Simulation summary

[DFT (PBEsol)] BeZnSeTe (R3m), +4.5% uniaxial strain along [1-100]: calculated E_g (direct) = 1.121 eV